Calculated properties

| Compound | Space group | Functional | Result |
|---|---|---|---|
| MgNa2O4Rh | P2/m | r2SCAN meta-GGA | avg. Bader charge (Na) 0.86 e; avg. Bader charge (Mg) 1.74 e; avg. Bader charge (Rh) 1.53 e; avg. Bader charge (O) -1.25 e |
| Hf3Ti4Sn2 | C2/m | r2SCAN meta-GGA | avg. Bader charge (Hf) 0.22 e; avg. Bader charge (Ti) 0.60 e; avg. Bader charge (Sn) -1.53 e |
| Cr5Se6Te2 | C2/m | r2SCAN meta-GGA | avg. Bader charge (Cr) 1.17 e; avg. Bader charge (Te) -0.54 e; avg. Bader charge (Se) -0.80 e |
| La2RhZn7 | P-4m2 | r2SCAN meta-GGA | avg. Bader charge (La) 1.51 e; avg. Bader charge (Rh) -0.95 e; avg. Bader charge (Zn) -0.30 e |
| C7H4INO4 | P21/c | r²SCAN+rVV10 | avg. Bader charge (C) 0.25 e; avg. Bader charge (H) 0.27 e; avg. Bader charge (O) -0.84 e; avg. Bader charge (N) 0.34 e; avg. Bader charge (I) 0.24 e |
| BeO4Zn3 | Pmn21 | r2SCAN meta-GGA | avg. Bader charge (Zn) 1.28 e; avg. Bader charge (Be) 1.76 e; avg. Bader charge (O) -1.40 e |
| SnNbO4 | Cm | r2SCAN meta-GGA | avg. Bader charge (Sn) 2.05 e; avg. Bader charge (Nb) 2.89 e; avg. Bader charge (O) -1.23 e |
| C20H17N3O3 | P1 | r²SCAN+rVV10 | avg. Bader charge (C) 0.09 e; avg. Bader charge (H) 0.11 e; avg. Bader charge (O) -0.58 e; avg. Bader charge (N) -0.60 e |
| Cs2CdZn3F12 | R-3m | r2SCAN meta-GGA | avg. Bader charge (Cs) 0.95 e; avg. Bader charge (Cd) 1.56 e; avg. Bader charge (Zn) 1.68 e; avg. Bader charge (F) -0.71 e |
| EuO5Se2 | P-1 | r2SCAN meta-GGA | avg. Bader charge (Eu) 1.99 e; avg. Bader charge (Se) 1.91 e; avg. Bader charge (O) -1.16 e |
| C8H7NS | P21 | r²SCAN+rVV10 | avg. Bader charge (C) 0.03 e; avg. Bader charge (H) 0.07 e; avg. Bader charge (N) -1.28 e; avg. Bader charge (S) 0.50 e |
| Ga5NiSc6 | Cmmm | r2SCAN meta-GGA | avg. Bader charge (Sc) 1.41 e; avg. Bader charge (Ni) -1.39 e; avg. Bader charge (Ga) -1.42 e |
| Hf2RhIrGe2 | Pmc21 | r2SCAN meta-GGA | avg. Bader charge (Hf) 1.69 e; avg. Bader charge (Rh) -0.99 e; avg. Bader charge (Ir) -1.43 e; avg. Bader charge (Ge) -0.49 e |
| SrNi2Ga5 | Immm | r2SCAN meta-GGA | avg. Bader charge (Sr) 1.37 e; avg. Bader charge (Ni) -0.69 e; avg. Bader charge (Ga) 0.00 e |
| GeRh4Zn3 | I4/mmm | r2SCAN meta-GGA | avg. Bader charge (Rh) -0.49 e; avg. Bader charge (Zn) 0.50 e; avg. Bader charge (Ge) 0.48 e |
| Ca3Ni2Sn3 | C2/m | r2SCAN meta-GGA | avg. Bader charge (Ca) 1.35 e; avg. Bader charge (Ni) -0.73 e; avg. Bader charge (Sn) -0.87 e |
| CaCs3I8In3 | R-3m | r²SCAN+rVV10 | avg. Bader charge (Cs) 0.81 e; avg. Bader charge (Ca) 1.53 e; avg. Bader charge (In) 0.65 e; avg. Bader charge (I) -0.74 e |
| Ag7Al2Ca3 | R-3m | r2SCAN meta-GGA | avg. Bader charge (Ca) 1.38 e; avg. Bader charge (Ag) -0.84 e; avg. Bader charge (Al) 0.88 e |
| BGeLiO4 | I-4 | r2SCAN meta-GGA | avg. Bader charge (Li) 0.91 e; avg. Bader charge (Ge) 2.50 e; avg. Bader charge (B) 2.44 e; avg. Bader charge (O) -1.46 e |
| GeMn5V6 | Immm | r2SCAN meta-GGA | avg. Bader charge (V) 0.62 e; avg. Bader charge (Mn) -0.51 e; avg. Bader charge (Ge) -1.22 e |
| Na2AlUS5 | Cmc21 | r2SCAN meta-GGA | avg. Bader charge (Na) 0.88 e; avg. Bader charge (Al) 2.32 e; avg. Bader charge (U) 2.17 e; avg. Bader charge (S) -1.25 e |
| Ca2ORa2Sb2 | I4/mmm | r²SCAN+rVV10 | avg. Bader charge (Ra) 1.31 e; avg. Bader charge (Ca) 1.43 e; avg. Bader charge (Sb) -1.97 e; avg. Bader charge (O) -1.55 e |
| MgS6Sc5 | C2/m | r2SCAN meta-GGA | avg. Bader charge (Mg) 1.71 e; avg. Bader charge (Sc) 1.63 e; avg. Bader charge (S) -1.64 e |
| Ag2Mg2Sn | P4/mbm | r2SCAN meta-GGA | avg. Bader charge (Mg) 1.56 e; avg. Bader charge (Ag) -1.32 e; avg. Bader charge (Sn) -0.48 e |
| Bi2Ca | I41/amd | r²SCAN+rVV10 | avg. Bader charge (Ca) 1.37 e; avg. Bader charge (Bi) -0.68 e |
| Nb3WSe8 | Cm | r²SCAN+rVV10 | avg. Bader charge (Nb) 1.51 e; avg. Bader charge (W) 1.18 e; avg. Bader charge (Se) -0.72 e |
| AsBa4I2Sb | P2/m | r²SCAN+rVV10 | avg. Bader charge (Ba) 1.35 e; avg. Bader charge (Sb) -1.84 e; avg. Bader charge (As) -1.89 e; avg. Bader charge (I) -0.83 e |
| calcium selenogallate | I422 | r²SCAN+rVV10 | avg. Bader charge (Ca) 1.56 e; avg. Bader charge (Ga) 1.07 e; avg. Bader charge (Se) -0.92 e |
| AgIn5Zr6 | Cmmm | r2SCAN meta-GGA | avg. Bader charge (Zr) 0.91 e; avg. Bader charge (Ag) -1.06 e; avg. Bader charge (In) -0.88 e |
| ordered Sr0.5Ca0.5Ge | Pmc21 | r2SCAN meta-GGA | avg. Bader charge (Sr) 1.29 e; avg. Bader charge (Ca) 1.34 e; avg. Bader charge (Ge) -1.32 e |
| HfRaSe3 | C2/m | r²SCAN+rVV10 | avg. Bader charge (Ra) 1.56 e; avg. Bader charge (Hf) 2.05 e; avg. Bader charge (Se) -1.21 e |
| half-Heusler ScNiSb | F-43m | r2SCAN meta-GGA | avg. Bader charge (Sc) 1.54 e; avg. Bader charge (Ni) -0.84 e; avg. Bader charge (Sb) -0.71 e |